Simulation summary

At the r2SCAN level, an O interstitial defect in ZrB<sub>2</sub> (zirconium diboride) [#191] (most stable position, O coordination: 2 B) (remark: rough, from a coarse k-mesh) shows a relaxation volume ΔV<sub>rel</sub> of 11.7 Å³.
At the PBEsol level, the band of the Al-O stretch of O bonded to Al and Mo (mixed with the Mo-O stretch of O bonded to Al and Mo; one mode per cell) at the reacting site after the step MoO2Cl2 → MoO2Cl* + Cl* on adsorbate-free AlN(10-10) (0.9 nm² surface cell) (remark: not checked against measurements; the product may have lower forms) shows an absolute IR intensity A per cell (E-field perpendicular to the surface) of 12 km/mol.
According to r2SCAN with a full core hole, an O atom (neighbours In at 2.10 Å (which has 4 O), In at 2.17 Å (5 O), In at 2.24 Å (6 O), In at 2.41 Å (5 O); 2.57 Å from the defect) at an O vacancy (charge +2; the missing O was bonded to 3 In; nearest metals In at 2.2 Å, In at 2.4 Å, In at 2.6 Å, In at 3.0 Å and In at 3.4 Å) in am-In<sub>2</sub>O<sub>3</sub> (1 eV broadening, energies calibrated against the measured ZnO peak) (remark: such values missed their lab check; a learned potential made the glass) has an oxygen K-edge XAS onset (0.25 Mb cross-section threshold) of 531.48 eV, an O K-edge XAS centroid (528–548 eV) of 537.79 eV and a position of the only O K-edge absorption peak of 533.4 eV.
At the r2SCAN+rVV10 level, a free-standing (0001) film of 7 cation layers cut from wurtzite (P63mc) ZnO (2×2 cell, with 2 × (OH⁻ added on the positive face and H⁺ added on the negative face), doped with 1 Mg for Zn per 36 Å² cell, dopants in the outermost cation layer at the polarization's negative face) (remark: not checked against measurements) shows a mean doping-induced bond-vector change in cation layer 7 from the positive polar face of 0.04 Å.
According to RPBE, CoSi2 [Fm-3m] (fluorite-type structure, in shear on (110) along [001], other stresses relaxed) (remark: past the first instability in r2SCAN) has a τ<sub>true</sub> at shear strain γ = 38.5% of 16.7 GPa.
At the r2SCAN with semicore states level, an O atom (bonded to 3 In and 1 Zn at 2.04 to 2.20 Å) in amorphous In-Zn-O with In:Zn = 5:1 (quenched sample no. 5, free of defects) (remark: such values missed their lab check; a learned potential made the glass) shows a ¹⁷O NMR quadrupolar coupling parameter C_Q of 1.73 MHz.
At the r2SCAN level, an O atom (bonded to 1 In and 2 Ga; 2.38 Å from the defect) at an O vacancy holding one H (charge +1; as H on metal; the missing O was bonded to 4 Ga; nearest metals Ga at 1.9 Å, Ga at 2.1 Å, Ga at 2.5 Å, Ga at 2.7 Å and Ga at 3.0 Å) in amorphous In-Ga-O with In:Ga = 1:5 (remark: such values missed their lab check; a learned potential made the glass; the structure isn't a minimum in HSE06; includes a lasting rearrangement of the glass) shows a ¹⁷O NMR quadrupolar coupling parameter C_Q of 4.32 MHz and an asymmetry parameter of the nuclear quadrupole interaction of 0.71.
According to r2SCAN, a complex of substitutional Mg on the Ga site and a H interstitial defect in cubic gallium(III) phosphide (charge 0, Cs symmetry, local vibrational mode: the 6th highest of 6, mostly of atoms other than the defect's H and Mg) (remark: the cell may be too small; may lie within the host's longitudinal optical band) has a fraction of the mode's kinetic energy on a P atom 2.42 Å from the defect's Mg atom of 0.17, a kinetic energy fraction of the mode localized on the larger contributor of the 2 P neighbors at 2.39 Å from the defect Mg of 0.16, a lesser of the fractional contributions to the mode kinetic energy from the 2 P neighbours 2.39 Å away from the Mg of the defect of 0.15 and a fractional contribution to the mode kinetic energy from a P atom in the neighbourhood of the defect of 0.07.